- Y6TeO12 (space group R-3, No. 148): r²SCAN with HSE06 band edges (remark: only lower bounds) p-type pinning level above the valence band edge 0.97 eV